Relaxed structures from a DFT study of Ti on Mo's site in free-standing monolayer MoS2 (2H) under 4% biaxial tension

They can include metastable forms and reference structures, such as a clean host or a free molecule. Learned potentials proposed many of the starting structures, and made any amorphous part.

A slab (Mo35S72Ti, charge -1, net moment 1 μB), relaxed in r2SCAN+rVV10:
108
Lattice="19.7951 0 0 -9.8976 17.1431 0 0 0 19" pbc="T T F"
S 0.001 1.946 8
S 3.294 1.902 7.992
S 6.599 1.902 7.986
S 9.898 1.904 7.983
S 13.198 1.902 7.985
S 16.504 1.901 7.991
S -1.652 4.794 7.984
S 1.653 4.793 7.985
S 4.947 4.763 7.987
S 8.248 4.761 7.984
S 11.549 4.762 7.983
S 14.85 4.763 7.985
S -3.298 7.63 7.981
S 0.001 7.637 7.981
S 3.299 7.63 7.981
S 6.598 7.619 7.984
S 9.898 7.62 7.984
S 13.198 7.62 7.984
S -4.938 10.471 7.98
S -1.645 10.478 7.98
S 1.646 10.478 7.98
S 4.94 10.471 7.981
S 8.246 10.477 7.986
S 11.55 10.478 7.986
S -6.572 13.316 7.984
S -3.284 13.325 7.98
S 0 13.329 7.979
S 3.285 13.324 7.98
S 6.574 13.315 7.984
S 9.898 13.34 7.991
S -8.212 16.17 8.001
S -4.92 16.178 7.984
S -1.64 16.184 7.98
S 1.641 16.184 7.98
S 4.92 16.177 7.983
S 8.213 16.17 8
Ti 0 0 9.504
Mo -1.655 2.899 9.501
Mo 1.658 2.898 9.502
Mo 4.946 2.855 9.502
Mo 8.249 2.856 9.501
Mo 11.548 2.856 9.5
Mo 14.851 2.855 9.5
Mo -3.3 5.734 9.5
Mo 0.001 5.742 9.501
Mo 3.301 5.734 9.501
Mo 6.598 5.715 9.501
Mo 9.898 5.714 9.5
Mo 13.199 5.715 9.5
Mo -4.944 8.574 9.5
Mo -1.648 8.582 9.5
Mo 1.649 8.582 9.501
Mo 4.945 8.574 9.501
Mo 8.248 8.572 9.501
Mo 11.549 8.572 9.5
Mo -6.582 11.418 9.5
Mo -3.289 11.424 9.5
Mo 0.001 11.429 9.5
Mo 3.291 11.424 9.5
Mo 6.583 11.417 9.5
Mo 9.898 11.432 9.501
Mo -8.216 14.259 9.502
Mo -4.925 14.273 9.501
Mo -1.641 14.28 9.5
Mo 1.642 14.28 9.499
Mo 4.926 14.272 9.5
Mo 8.217 14.259 9.501
Mo -6.559 17.129 9.502
Mo -3.281 17.135 9.501
Mo 0 17.138 9.5
Mo 3.282 17.135 9.499
Mo 6.559 17.127 9.501
S 0 1.947 11.004
S 3.295 1.902 11.012
S 6.6 1.901 11.016
S 9.899 1.903 11.016
S 13.197 1.901 11.015
S 16.503 1.901 11.01
S -1.652 4.795 11.018
S 1.653 4.794 11.019
S 4.947 4.764 11.016
S 8.248 4.761 11.017
S 11.549 4.761 11.016
S 14.849 4.763 11.015
S -3.298 7.63 11.02
S 0 7.637 11.021
S 3.299 7.631 11.02
S 6.598 7.62 11.017
S 9.898 7.62 11.017
S 13.198 7.619 11.016
S -4.938 10.471 11.02
S -1.645 10.479 11.02
S 1.646 10.479 11.02
S 4.939 10.471 11.02
S 8.245 10.477 11.016
S 11.551 10.477 11.015
S -6.572 13.315 11.018
S -3.283 13.324 11.02
S 0.001 13.329 11.02
S 3.284 13.324 11.02
S 6.573 13.315 11.017
S 9.898 13.339 11.012
S -8.211 16.169 11.004
S -4.919 16.177 11.018
S -1.639 16.184 11.02
S 1.641 16.184 11.019
S 4.919 16.177 11.017
S 8.212 16.169 11.004

A slab (Mo35S72Ti, charge -1, net moment 1 μB), relaxed in HSE06:
108
Lattice="19.6581 0 0 -9.829 17.0244 0 0 0 19" pbc="T T F"
S 0 1.939 8.008
S 3.273 1.889 7.999
S 6.554 1.889 7.994
S 9.829 1.891 7.992
S 13.104 1.889 7.993
S 16.387 1.888 7.999
S 4.913 4.731 7.994
S 8.191 4.729 7.992
S 11.468 4.729 7.992
S 14.745 4.731 7.993
S -1.642 4.763 7.991
S 1.643 4.762 7.991
S -3.276 7.578 7.988
S 0 7.584 7.988
S 3.276 7.577 7.989
S 6.552 7.567 7.992
S 9.829 7.567 7.992
S 13.106 7.567 7.992
S -4.905 10.399 7.988
S -1.635 10.406 7.988
S 1.635 10.406 7.988
S 4.905 10.398 7.988
S 8.188 10.404 7.993
S 11.47 10.404 7.993
S -6.527 13.221 7.991
S -3.262 13.233 7.988
S 0 13.237 7.988
S 3.261 13.232 7.988
S 6.527 13.221 7.991
S 9.829 13.246 7.998
S -8.151 16.055 8.008
S -4.885 16.066 7.991
S -1.629 16.073 7.988
S 1.628 16.073 7.988
S 4.883 16.065 7.99
S 8.15 16.055 8.008
Ti 0.002 -0.001 9.501
Mo 4.913 2.836 9.501
Mo 8.192 2.837 9.5
Mo 11.467 2.837 9.5
Mo 14.746 2.836 9.5
Mo -1.647 2.883 9.5
Mo 1.648 2.881 9.501
Mo -3.279 5.695 9.5
Mo 0 5.702 9.501
Mo 3.279 5.695 9.501
Mo 6.553 5.675 9.501
Mo 9.829 5.675 9.5
Mo 13.106 5.675 9.5
Mo -4.911 8.514 9.5
Mo -1.637 8.522 9.5
Mo 1.637 8.522 9.5
Mo 4.911 8.514 9.5
Mo 8.19 8.512 9.5
Mo 11.468 8.512 9.5
Mo -6.537 11.337 9.5
Mo -3.267 11.345 9.5
Mo 0 11.35 9.5
Mo 3.267 11.345 9.5
Mo 6.537 11.337 9.5
Mo 9.829 11.352 9.5
Mo -8.158 14.156 9.501
Mo -4.892 14.174 9.5
Mo -1.63 14.181 9.5
Mo 1.63 14.181 9.5
Mo 4.891 14.173 9.5
Mo 8.158 14.157 9.5
Mo -6.51 17.012 9.501
Mo -3.258 17.017 9.5
Mo 0 17.02 9.5
Mo 3.258 17.017 9.499
Mo 6.509 17.009 9.5
S 0 1.939 10.994
S 3.273 1.889 11.003
S 6.554 1.889 11.007
S 9.829 1.891 11.008
S 13.104 1.889 11.007
S 16.387 1.888 11.001
S 4.913 4.732 11.008
S 8.191 4.729 11.009
S 11.468 4.729 11.008
S 14.745 4.731 11.007
S -1.642 4.763 11.01
S 1.643 4.762 11.01
S -3.276 7.578 11.012
S 0 7.584 11.012
S 3.276 7.578 11.012
S 6.552 7.567 11.009
S 9.829 7.567 11.009
S 13.106 7.567 11.008
S -4.905 10.398 11.012
S -1.634 10.406 11.012
S 1.634 10.406 11.012
S 4.904 10.399 11.012
S 8.188 10.404 11.007
S 11.47 10.404 11.007
S -6.526 13.221 11.01
S -3.262 13.233 11.012
S 0 13.237 11.012
S 3.261 13.232 11.012
S 6.526 13.221 11.009
S 9.829 13.246 11.003
S -8.151 16.055 10.994
S -4.884 16.066 11.01
S -1.629 16.072 11.012
S 1.628 16.072 11.011
S 4.883 16.065 11.009
S 8.149 16.055 10.993

A slab (Mo35S72Ti, charge -2), relaxed in r2SCAN+rVV10:
108
Lattice="19.7951 0 0 -9.8976 17.1431 0 0 0 19" pbc="T T F"
S 0.001 1.93 7.989
S 3.295 1.902 7.989
S 6.596 1.898 7.988
S 9.897 1.901 7.984
S 13.198 1.898 7.985
S 16.5 1.902 7.986
S -1.65 4.782 7.981
S 1.65 4.781 7.982
S 4.942 4.763 7.988
S 8.245 4.76 7.986
S 11.549 4.76 7.984
S 14.852 4.763 7.986
S -3.296 7.628 7.981
S 0 7.63 7.982
S 3.295 7.627 7.982
S 6.595 7.62 7.986
S 9.897 7.621 7.985
S 13.199 7.621 7.985
S -4.94 10.474 7.981
S -1.646 10.478 7.981
S 1.645 10.477 7.981
S 4.939 10.473 7.981
S 8.243 10.48 7.987
S 11.551 10.48 7.987
S -6.582 13.322 7.982
S -3.29 13.327 7.982
S -0.001 13.328 7.98
S 3.289 13.327 7.981
S 6.582 13.322 7.98
S 9.898 13.337 7.987
S -8.225 16.177 7.99
S -4.932 16.181 7.982
S -1.644 16.182 7.981
S 1.642 16.182 7.979
S 4.931 16.18 7.979
S 8.226 16.176 7.988
Ti 0 -0.001 9.501
Mo -1.664 2.889 9.5
Mo 1.664 2.888 9.502
Mo 4.945 2.854 9.502
Mo 8.247 2.853 9.501
Mo 11.547 2.854 9.499
Mo 14.85 2.855 9.498
Mo -3.295 5.731 9.5
Mo -0.001 5.732 9.501
Mo 3.294 5.731 9.502
Mo 6.595 5.714 9.502
Mo 9.897 5.714 9.501
Mo 13.199 5.715 9.5
Mo -4.943 8.574 9.5
Mo -1.648 8.58 9.5
Mo 1.647 8.58 9.501
Mo 4.942 8.574 9.501
Mo 8.245 8.573 9.501
Mo 11.549 8.573 9.501
Mo -6.582 11.423 9.501
Mo -3.291 11.425 9.5
Mo 0 11.428 9.5
Mo 3.29 11.425 9.5
Mo 6.58 11.423 9.5
Mo 9.897 11.432 9.501
Mo -8.228 14.257 9.501
Mo -4.934 14.276 9.501
Mo -1.643 14.279 9.5
Mo 1.642 14.279 9.499
Mo 4.933 14.276 9.498
Mo 8.228 14.256 9.5
Mo -6.564 17.138 9.502
Mo -3.287 17.13 9.501
Mo -0.001 17.135 9.499
Mo 3.286 17.129 9.498
Mo 6.563 17.138 9.498
S -0.001 1.93 11.012
S 3.295 1.902 11.015
S 6.597 1.898 11.015
S 9.898 1.9 11.015
S 13.198 1.897 11.012
S 16.499 1.901 11.012
S -1.651 4.781 11.02
S 1.649 4.781 11.021
S 4.942 4.763 11.016
S 8.246 4.76 11.016
S 11.549 4.76 11.015
S 14.852 4.763 11.013
S -3.296 7.628 11.02
S -0.001 7.63 11.019
S 3.295 7.628 11.021
S 6.595 7.62 11.017
S 9.897 7.621 11.016
S 13.199 7.62 11.016
S -4.939 10.474 11.02
S -1.646 10.478 11.02
S 1.645 10.478 11.02
S 4.938 10.474 11.02
S 8.242 10.48 11.014
S 11.551 10.48 11.014
S -6.582 13.322 11.02
S -3.289 13.327 11.019
S 0 13.328 11.019
S 3.289 13.327 11.017
S 6.581 13.323 11.018
S 9.897 13.338 11.014
S -8.226 16.177 11.013
S -4.932 16.18 11.021
S -1.643 16.182 11.019
S 1.643 16.182 11.018
S 4.931 16.18 11.018
S 8.225 16.177 11.011

A slab (Mo35S72Ti, charge -2), relaxed in HSE06:
108
Lattice="19.6581 0 0 -9.829 17.0244 0 0 0 19" pbc="T T F"
S 0 1.917 7.997
S 3.275 1.891 7.995
S 6.553 1.886 7.994
S 9.829 1.888 7.992
S 13.106 1.886 7.994
S 16.383 1.891 7.995
S -1.64 4.748 7.989
S 1.639 4.748 7.988
S 4.91 4.731 7.994
S 8.189 4.728 7.993
S 11.469 4.728 7.993
S 14.748 4.732 7.994
S -3.273 7.576 7.989
S 0 7.576 7.99
S 3.273 7.575 7.989
S 6.55 7.568 7.993
S 9.829 7.568 7.993
S 13.108 7.568 7.993
S -4.905 10.402 7.989
S -1.634 10.406 7.989
S 1.635 10.406 7.989
S 4.905 10.402 7.989
S 8.186 10.406 7.994
S 11.472 10.407 7.994
S -6.537 13.23 7.989
S -3.268 13.236 7.99
S 0 13.237 7.989
S 3.268 13.236 7.99
S 6.537 13.23 7.989
S 9.829 13.243 7.996
S -8.168 16.066 7.996
S -4.897 16.07 7.989
S -1.632 16.071 7.989
S 1.632 16.071 7.989
S 4.897 16.07 7.989
S 8.169 16.065 7.997
Ti 0 -0.001 9.5
Mo 3.314 0 9.5
Mo 16.344 0 9.5
Mo 4.914 2.837 9.5
Mo 8.191 2.835 9.5
Mo 11.467 2.835 9.5
Mo 14.744 2.837 9.5
Mo -1.657 2.87 9.5
Mo 1.657 2.87 9.5
Mo -3.273 5.692 9.5
Mo 0 5.691 9.5
Mo 3.273 5.692 9.5
Mo 6.551 5.676 9.5
Mo 9.829 5.675 9.5
Mo 13.107 5.676 9.5
Mo -4.909 8.515 9.5
Mo -1.637 8.52 9.5
Mo 1.637 8.52 9.5
Mo 4.909 8.515 9.5
Mo 8.189 8.513 9.5
Mo 11.469 8.513 9.5
Mo -6.536 11.344 9.5
Mo -3.268 11.346 9.5
Mo 0 11.349 9.5
Mo 3.268 11.346 9.5
Mo 6.536 11.344 9.5
Mo 9.829 11.35 9.5
Mo -8.172 14.155 9.5
Mo -4.9 14.178 9.5
Mo -1.632 14.181 9.5
Mo 1.632 14.181 9.5
Mo 4.9 14.179 9.5
Mo 8.172 14.154 9.5
Mo -3.263 17.013 9.5
Mo 0 17.018 9.5
Mo 3.263 17.012 9.5
S 0 1.917 11.003
S 3.276 1.891 11.005
S 6.553 1.886 11.006
S 9.829 1.888 11.007
S 13.105 1.886 11.006
S 16.383 1.891 11.005
S -1.64 4.748 11.011
S 1.639 4.748 11.011
S 4.91 4.731 11.005
S 8.189 4.728 11.007
S 11.469 4.728 11.007
S 14.748 4.732 11.006
S -3.273 7.576 11.011
S 0 7.576 11.01
S 3.273 7.575 11.011
S 6.55 7.568 11.007
S 9.829 7.568 11.007
S 13.108 7.568 11.007
S -4.905 10.402 11.011
S -1.635 10.406 11.011
S 1.635 10.406 11.011
S 4.905 10.402 11.011
S 8.186 10.406 11.006
S 11.472 10.407 11.006
S -6.536 13.23 11.012
S -3.267 13.236 11.01
S 0 13.237 11.011
S 3.267 13.236 11.01
S 6.537 13.23 11.012
S 9.829 13.243 11.005
S -8.168 16.066 11.004
S -4.897 16.07 11.011
S -1.632 16.071 11.011
S 1.632 16.071 11.011
S 4.897 16.07 11.011
S 8.169 16.065 11.004

A slab (Mo35S72Ti), relaxed in rev-vdW-DF2:
108
Lattice="19.7809 0 0 -9.8905 17.1308 0 0 0 19" pbc="T T F"
S 3.292 1.901 7.981
S 6.597 1.902 7.974
S 9.891 1.903 7.973
S 13.185 1.902 7.975
S 16.489 1.9 7.982
S 0 1.952 7.994
S -1.654 4.798 7.975
S 1.653 4.798 7.975
S 4.946 4.762 7.974
S 8.243 4.759 7.972
S 11.538 4.759 7.973
S 14.835 4.761 7.975
S -3.298 7.627 7.97
S 0 7.637 7.968
S 3.298 7.628 7.969
S 6.594 7.614 7.972
S 9.89 7.613 7.973
S 13.187 7.614 7.973
S -4.934 10.461 7.97
S -1.644 10.471 7.969
S 1.644 10.472 7.969
S 4.934 10.462 7.97
S 8.239 10.467 7.975
S 11.541 10.467 7.974
S -6.561 13.3 7.975
S -3.276 13.312 7.968
S 0 13.319 7.969
S 3.277 13.313 7.969
S 6.562 13.3 7.976
S 9.89 13.33 7.982
S -8.2 16.155 7.995
S -4.908 16.163 7.975
S -1.636 16.173 7.97
S 1.636 16.173 7.97
S 4.908 16.163 7.976
S 8.2 16.155 7.995
Ti 0 0 9.497
Mo -1.65 2.901 9.498
Mo 1.65 2.901 9.498
Mo 4.941 2.853 9.498
Mo 8.243 2.855 9.5
Mo 11.538 2.855 9.501
Mo 14.84 2.853 9.5
Mo -3.303 5.732 9.5
Mo 0 5.744 9.499
Mo 3.303 5.732 9.499
Mo 6.594 5.711 9.5
Mo 9.89 5.71 9.501
Mo 13.187 5.711 9.501
Mo -4.942 8.567 9.5
Mo -1.648 8.577 9.5
Mo 1.648 8.577 9.5
Mo 4.942 8.567 9.5
Mo 8.241 8.564 9.5
Mo 11.54 8.564 9.5
Mo -6.578 11.405 9.5
Mo -3.287 11.416 9.5
Mo 0 11.421 9.501
Mo 3.287 11.416 9.5
Mo 6.578 11.405 9.5
Mo 9.89 11.425 9.5
Mo -8.203 14.251 9.498
Mo -4.916 14.259 9.499
Mo -1.639 14.269 9.5
Mo 1.639 14.269 9.501
Mo 4.916 14.259 9.5
Mo 8.203 14.251 9.499
Mo -6.553 17.109 9.498
Mo -3.275 17.125 9.499
Mo 0 17.127 9.501
Mo 3.275 17.125 9.5
Mo 6.553 17.109 9.499
S 3.291 1.9 11.015
S 6.596 1.902 11.024
S 9.89 1.904 11.028
S 13.185 1.902 11.026
S 16.49 1.9 11.016
S 0 1.951 11
S -1.653 4.798 11.022
S 1.653 4.797 11.022
S 4.945 4.761 11.024
S 8.242 4.759 11.028
S 11.539 4.759 11.028
S 14.836 4.761 11.025
S -3.298 7.627 11.03
S 0 7.636 11.031
S 3.298 7.627 11.03
S 6.593 7.613 11.028
S 9.89 7.614 11.028
S 13.187 7.614 11.028
S -4.934 10.462 11.03
S -1.644 10.471 11.032
S 1.644 10.471 11.032
S 4.934 10.461 11.031
S 8.24 10.468 11.025
S 11.541 10.468 11.025
S -6.562 13.3 11.023
S -3.277 13.313 11.032
S 0 13.319 11.032
S 3.277 13.313 11.032
S 6.563 13.3 11.023
S 9.891 13.33 11.016
S -8.2 16.155 11
S -4.909 16.164 11.022
S -1.637 16.173 11.03
S 1.637 16.173 11.031
S 4.909 16.164 11.023
S 8.202 16.156 11.001

A slab (Mo35S72Ti, charge -1, net moment 1 μB), relaxed in rev-vdW-DF2:
108
Lattice="19.7809 0 0 -9.8905 17.1308 0 0 0 19" pbc="T T F"
S 0.001 1.944 7.99
S 3.291 1.9 7.982
S 6.593 1.9 7.976
S 9.89 1.902 7.973
S 13.188 1.9 7.974
S 16.492 1.899 7.981
S -1.651 4.791 7.973
S 1.651 4.79 7.974
S 4.942 4.76 7.976
S 8.241 4.758 7.974
S 11.54 4.758 7.973
S 14.839 4.76 7.975
S -3.296 7.625 7.97
S 0 7.631 7.97
S 3.295 7.625 7.97
S 6.592 7.614 7.974
S 9.89 7.615 7.973
S 13.189 7.615 7.973
S -4.935 10.464 7.97
S -1.644 10.471 7.969
S 1.645 10.471 7.969
S 4.935 10.464 7.97
S 8.239 10.471 7.975
S 11.542 10.471 7.975
S -6.568 13.307 7.973
S -3.282 13.315 7.969
S 0 13.319 7.968
S 3.282 13.315 7.969
S 6.568 13.306 7.973
S 9.891 13.331 7.981
S -8.208 16.159 7.991
S -4.918 16.166 7.974
S -1.64 16.173 7.97
S 1.639 16.172 7.969
S 4.917 16.165 7.972
S 8.208 16.159 7.99
Ti -0.001 0 9.504
Mo -1.653 2.897 9.501
Mo 1.654 2.895 9.502
Mo 4.942 2.853 9.502
Mo 8.242 2.853 9.501
Mo 11.539 2.853 9.5
Mo 14.84 2.853 9.5
Mo -3.298 5.73 9.5
Mo 0 5.738 9.501
Mo 3.298 5.73 9.501
Mo 6.592 5.711 9.501
Mo 9.891 5.71 9.5
Mo 13.189 5.711 9.5
Mo -4.941 8.568 9.5
Mo -1.647 8.576 9.5
Mo 1.647 8.576 9.501
Mo 4.941 8.568 9.501
Mo 8.24 8.566 9.501
Mo 11.54 8.566 9.5
Mo -6.577 11.41 9.5
Mo -3.287 11.417 9.5
Mo 0 11.421 9.5
Mo 3.287 11.417 9.5
Mo 6.577 11.41 9.5
Mo 9.89 11.425 9.501
Mo -8.21 14.25 9.502
Mo -4.922 14.262 9.501
Mo -1.64 14.27 9.5
Mo 1.64 14.269 9.499
Mo 4.921 14.262 9.5
Mo 8.21 14.25 9.501
Mo -6.556 17.116 9.502
Mo -3.28 17.122 9.501
Mo 0 17.126 9.5
Mo 3.279 17.122 9.499
Mo 6.555 17.114 9.501
S 0 1.945 11.014
S 3.291 1.9 11.022
S 6.594 1.9 11.027
S 9.891 1.902 11.027
S 13.188 1.9 11.025
S 16.491 1.899 11.02
S -1.651 4.791 11.028
S 1.651 4.79 11.029
S 4.942 4.761 11.027
S 8.241 4.758 11.027
S 11.54 4.758 11.027
S 14.839 4.76 11.025
S -3.296 7.625 11.03
S 0 7.632 11.032
S 3.295 7.625 11.031
S 6.592 7.615 11.028
S 9.891 7.615 11.027
S 13.189 7.614 11.027
S -4.935 10.464 11.03
S -1.644 10.471 11.031
S 1.644 10.472 11.031
S 4.935 10.464 11.031
S 8.239 10.47 11.026
S 11.542 10.471 11.026
S -6.567 13.306 11.029
S -3.281 13.315 11.031
S 0 13.319 11.031
S 3.281 13.315 11.031
S 6.567 13.306 11.028
S 9.89 13.33 11.022
S -8.207 16.159 11.014
S -4.917 16.166 11.029
S -1.639 16.172 11.031
S 1.639 16.172 11.03
S 4.915 16.165 11.028
S 8.206 16.158 11.014

A slab (Mo35S72Ti, charge -2), relaxed in rev-vdW-DF2:
108
Lattice="19.7809 0 0 -9.8905 17.1308 0 0 0 19" pbc="T T F"
S 0.001 1.927 7.978
S 3.291 1.9 7.979
S 6.591 1.897 7.977
S 9.89 1.899 7.974
S 13.19 1.897 7.974
S 16.491 1.9 7.976
S -1.648 4.779 7.97
S 1.648 4.778 7.971
S 4.938 4.759 7.978
S 8.239 4.757 7.976
S 11.541 4.757 7.974
S 14.843 4.76 7.975
S -3.293 7.623 7.97
S 0 7.625 7.972
S 3.292 7.622 7.972
S 6.589 7.615 7.976
S 9.89 7.617 7.975
S 13.191 7.616 7.974
S -4.935 10.468 7.971
S -1.645 10.471 7.97
S 1.644 10.471 7.97
S 4.935 10.467 7.97
S 8.237 10.474 7.976
S 11.543 10.475 7.977
S -6.577 13.315 7.971
S -3.287 13.318 7.971
S -0.001 13.319 7.969
S 3.287 13.318 7.97
S 6.577 13.314 7.969
S 9.891 13.331 7.977
S -8.221 16.167 7.979
S -4.929 16.169 7.971
S -1.643 16.171 7.97
S 1.642 16.171 7.969
S 4.929 16.168 7.968
S 8.222 16.167 7.977
Ti 0 0 9.501
Mo -1.659 2.887 9.5
Mo 1.659 2.887 9.502
Mo 4.941 2.852 9.502
Mo 8.241 2.851 9.501
Mo 11.54 2.851 9.499
Mo 14.841 2.853 9.498
Mo -3.291 5.728 9.5
Mo 0 5.729 9.501
Mo 3.291 5.727 9.502
Mo 6.589 5.711 9.502
Mo 9.89 5.71 9.501
Mo 13.191 5.711 9.5
Mo -4.939 8.57 9.5
Mo -1.646 8.575 9.501
Mo 1.646 8.575 9.501
Mo 4.938 8.569 9.501
Mo 8.239 8.568 9.501
Mo 11.541 8.568 9.501
Mo -6.576 11.417 9.501
Mo -3.288 11.418 9.5
Mo 0 11.42 9.5
Mo 3.288 11.418 9.5
Mo 6.575 11.417 9.5
Mo 9.89 11.426 9.501
Mo 8.221 14.25 9.5
Mo -8.22 14.251 9.501
Mo -4.929 14.266 9.501
Mo -1.641 14.269 9.5
Mo 1.641 14.269 9.499
Mo 4.929 14.266 9.498
Mo -6.561 17.124 9.502
Mo -3.285 17.117 9.501
Mo 0 17.123 9.499
Mo 3.285 17.117 9.498
Mo 6.561 17.124 9.498
S -0.001 1.927 11.023
S 3.29 1.9 11.025
S 6.592 1.896 11.026
S 9.891 1.899 11.026
S 13.19 1.896 11.023
S 16.49 1.899 11.022
S -1.648 4.778 11.031
S 1.647 4.778 11.032
S 4.938 4.759 11.026
S 8.24 4.757 11.026
S 11.542 4.757 11.025
S 14.843 4.759 11.024
S -3.293 7.623 11.03
S 0 7.626 11.03
S 3.292 7.623 11.031
S 6.59 7.616 11.027
S 9.89 7.617 11.026
S 13.191 7.616 11.026
S -4.935 10.467 11.03
S -1.644 10.471 11.031
S 1.644 10.472 11.031
S 4.935 10.468 11.03
S 8.237 10.475 11.025
S 11.543 10.474 11.025
S -6.576 13.314 11.032
S -3.286 13.318 11.03
S 0.001 13.319 11.03
S 3.287 13.318 11.028
S 6.576 13.315 11.029
S 9.89 13.331 11.024
S -8.222 16.167 11.024
S -4.929 16.169 11.032
S -1.642 16.171 11.03
S 1.643 16.171 11.028
S 4.928 16.168 11.029
S 8.222 16.167 11.022
